First-principles data

gaseous InCl(PH3), name: chloro(phosphine)indium by ωB97M-V//ωB97X-D3(BJ) → multiplicity of the electronic ground state 1